{"compound": "Rb2ThAu2Se4", "space_group": "C2/m", "method": "DFT (r2SCAN)", "average volume per atom [Å³/atom]": 29.8}
{"compound": "Pb2SnSTe2", "space_group": "Imm2, No. 44", "method": "PET-OMat-S (machine-learned potential)", "highest phonon frequency at q = 0 for the cell used in the calculation [1/cm]": 152.9}
{"compound": "AlB3AsSb3", "space_group": "Pmm2, No. 25", "method": "DFT-PBEsol", "remark": "without LO-TO splitting", "ω_max(Γ) [1/cm]": 601}
{"compound": "RbKNa2MgZn3P4", "space_group": "Cm", "method": "DFT-PBEsol", "average volume per atom [Å³/atom]": 22.0}
{"compound": "Al3N2P", "space_group": "I-4m2", "system": "on the lattice of Ga3N2P", "method": "DFT-PBEsol", "remark": "without LO-TO splitting", "ω_max(Γ) [1/cm]": 610}
{"compound": "Cr2FePd2", "space_group": "Cmcm, No. 63", "method": "MACE-MPA-0 (machine-learned potential)", "remark": "doubtful: it relaxed to a cell whose proportions differ from the given one's by over 8%", "arithmetic mean of the Voigt and Reuss shear moduli [GPa]": 46.96, "Hill Young's modulus E_H [GPa]": 125.3, "highest phonon frequency at q = 0 for the cell used in the calculation [1/cm]": 196.5, "formation energy referenced to the I4/mmm phases of Cr3Pd2 and Fe3Pd2 [meV per atom]": 34.52, "ν_H": 0.334, "longitudinal sound velocity v_l (polycrystalline) [km s⁻¹]": 4.532}
{"compound": "GaAl4P5", "space_group": "I-4", "system": "+1.6% biaxial strain in the (001) plane", "method": "DFT-PBEsol", "average volume per atom [Å³/atom]": 20.7}
{"compound": "HfIrPdIn", "space_group": "F-43m", "method": "PET-OMAD-S (machine-learned potential)", "ΔE_f [eV/atom]": -0.66}
{"compound": "Sc3RuGa2Al3", "space_group": "P-62m, No. 189", "method": "N12", "density of states N(E) averaged over approximately E_F ± 0.2 eV [states/eV per atom]": 0.550}
{"compound": "Ba3SSe2", "space_group": "Immm, No. 71", "method": "r²SCAN-L", "average volume per atom [Å³/atom]": 35.0}
{"compound": "SiH3Br", "space_group": "Cmc21", "system": "at 1 GPa", "method": "HSE06+D3", "lattice parameter a [Å]": 6.976, "lattice constant b [Å]": 5.567, "lattice parameter c [Å]": 8.379, "crystal density [g/cm³]": 2.266, "mean NN distance [Å]": 1.625, "shortest Br–neighbor distance in the first coordination shell [Å]": 2.240}
{"compound": "ordered Cs1.5Rb0.5AuSb", "space_group": "Pm, No. 6", "method": "revM11", "calculated electronic band gap [eV]": 5.37}
{"compound": "SiO2", "space_group": "P6322", "system": "+3.38% shear strain between [11-20] and [1-100]", "method": "WC", "calculated electronic band gap [eV]": 5.74, "experiment": "unstrained SiO2 (phase not stated): band gap 9.0 eV (indirect)"}
{"compound": "ordered InAs0.2Sb0.8", "space_group": "R3m, No. 160", "method": "PET-OMAD-S (machine-learned potential)", "average volume per atom [Å³/atom]": 33.3}
{"compound": "TaIrAl", "space_group": "Imma, No. 74", "method": "r²SCAN+rVV10", "density of states N(E) averaged over approximately E_F ± 0.2 eV [states/eV per atom]": 0.786}
{"compound": "LaNbSe4", "space_group": "C2/c, No. 15", "method": "DFT-PBEsol", "remark": "without LO-TO splitting", "ω_max(Γ) [1/cm]": 269}